NbWS4 in P-6m2 by PBE -> DOS near E_F (about ±0.4 eV) 0.361 states/eV per atom
trigonal SnPt3S2Se6 in P3m1 by LDA -> DOS near E_F (about ±0.4 eV) 0.163 states/eV per atom
TiCo2Al in P4/mmm, neutral Co-on-Ti antisite, 32-atom cell by PBEsol -> DOS near E_F (about ±0.4 eV) 0.761 states/eV per atom, DOS spin polarization near E_F -11.09 %, net μ_spin per cell 2.373 μB, highest spin magnetic moment among all atomic sites 1.220 μB
VIr3 in I4/mmm by PBEsol -> DOS near E_F (about ±0.4 eV) 0.784 states/eV per atom
Co2Pd in P-6m2 by LDA -> DOS near E_F (about ±0.4 eV) 1.081 states/eV per atom, DOS spin polarization near E_F -59.97 %, highest spin magnetic moment among all atomic sites 1.859 μB
L12 PtCu3, lead substitutional on platinum, 12.5% Pb by PBE -> DOS near E_F (about ±0.4 eV) 0.315 states/eV per atom
trigonal In2NAs in P3m1, cadmium substitutional on indium (site 3 of 6), 5.56% Cd by PBEsol -> DOS near E_F (about ±0.4 eV) 0.138 states/eV per atom
trigonal Au5CoSn6 in P-3m1, neutral cobalt self-interstitial, 36-atom cell by PBE -> DOS near E_F (about ±0.4 eV) 0.472 states/eV per atom
monoclinic Zr8C3N5 in Cm by r²SCAN -> DOS near E_F (about ±0.4 eV) 0.270 states/eV per atom
TaSn3Se8, antimony substitutional on tin (site 1 of 2) in a sheet, 1 in 6 by PBEsol -> DOS near E_F (about ±0.4 eV) 0.185 states/eV per atom
orthorhombic Fe2Si in Fmmm by PBEsol -> DOS near E_F (about ±0.4 eV) 0.860 states/eV per atom, DOS spin polarization near E_F 22.66 %, highest spin magnetic moment among all atomic sites 1.177 μB
hexagonal MoN in P6_3/mmc, tungsten substitutional on molybdenum (site 2 of 2), 25% W by PBE -> DOS near E_F (about ±0.4 eV) 0.408 states/eV per atom
tetragonal CoNiAl2 in P4/mmm, gold substitutional on nickel, 25% Au by TPSS -> DOS near E_F (about ±0.4 eV) 0.403 states/eV per atom, DOS spin polarization near E_F 6.62 %, net μ_spin per cell 2.954 μB, highest spin magnetic moment among all atomic sites 0.717 μB
L21-TiNi2Al, neutral nickel vacancy defect, 32-atom cell by r²SCAN -> DOS near E_F (about ±0.4 eV) 0.746 states/eV per atom
Pd2Zn in Pnma by PBE -> DOS near E_F (about ±0.4 eV) 0.356 states/eV per atom
Fe5Co in Cmmm by PBE -> DOS near E_F (about ±0.4 eV) 0.926 states/eV per atom, DOS spin polarization near E_F 1.75 %, highest spin magnetic moment among all atomic sites 2.503 μB
tetragonal SnCuO2 in P4mm, aluminum substitutional on copper, 1 in 8 by PBE+D3(BJ) -> DOS near E_F (about ±0.4 eV) 0.285 states/eV per atom
tetragonal LaPd2Ge2 in I4/mmm by PBEsol -> DOS near E_F (about ±0.4 eV) 0.576 states/eV per atom
(010)-oriented MnP-type CoAs surface, 6.9 Å film by PW91 -> DOS near E_F (about ±0.4 eV) 0.842 states/eV per atom
rock-salt NiO, lithium substitutional on nickel, 12.5% Li by r²SCAN (remark: not the ground state) -> DOS near E_F (about ±0.4 eV) 0.234 states/eV per atom, DOS spin polarization near E_F 83.55 %, net μ_spin per cell 13 μB
cubic Be4ReGa in F-43m, aluminum substitutional on gallium, 1 in 4 by WC -> DOS near E_F (about ±0.4 eV) 0.474 states/eV per atom
Ni4GeSi3 in R3, Fe substituting for Ni (next to 1 Ge, 6 Ni and 6 Si), 12.5% Fe by PBEsol -> DOS near E_F (about ±0.4 eV) 0.364 states/eV per atom
orthorhombic RuCuAl12 in Amm2, zinc substitutional on aluminum (next to 9 Al and 2 Ru), 1 in 48 by PBEsol -> DOS near E_F (about ±0.4 eV) 0.401 states/eV per atom
monoclinic TiHf3NbC5 in Cm, neutral titanium antisite on the hafnium site (site 1 of 3), 30-atom cell by optB88-vdW -> DOS near E_F (about ±0.4 eV) 0.222 states/eV per atom
orthorhombic TaPt3 in Pmmn, zinc substitutional on platinum (site 2 of 2), 8.33% Zn by PBEsol -> DOS near E_F (about ±0.4 eV) 0.453 states/eV per atom
PtSSe in P2/m by optB88-vdW -> DOS near E_F (about ±0.4 eV) 0.182 states/eV per atom
trigonal Cu2Al3 in P-3m1 by rVV10 -> DOS near E_F (about ±0.4 eV) 0.275 states/eV per atom
cubic LiCd in Fd-3m, manganese substitutional on lithium, 1 in 16 by LDA -> DOS near E_F (about ±0.4 eV) 0.364 states/eV per atom, DOS spin polarization near E_F -11.50 %, net μ_spin per cell 3.981 μB, highest spin magnetic moment among all atomic sites 3.590 μB
β-TiCl3 by rSCAN -> DOS near E_F (about ±0.4 eV) 0.392 states/eV per atom
orthorhombic NaMnFeAs2 in Cmme by LDA -> DOS near E_F (about ±0.4 eV) 0.786 states/eV per atom, DOS spin polarization near E_F -39.72 %, highest spin magnetic moment among all atomic sites 1.587 μB
orthorhombic ordered Hf0.5Zr0.5H2 in Imma, neutral hydrogen vacancy defect (next to 6 H, 3 Hf and 1 Zr), 24-atom cell by r²SCAN -> DOS near E_F (about ±0.4 eV) 0.215 states/eV per atom
μ-Fe7Mo6, vanadium substitutional on molybdenum (15-fold site), 16.7% V by LDA -> DOS near E_F (about ±0.4 eV) 1.286 states/eV per atom, DOS spin polarization near E_F -4.93 %, net μ_spin per cell 2.9 μB, highest spin magnetic moment among all atomic sites 0.628 μB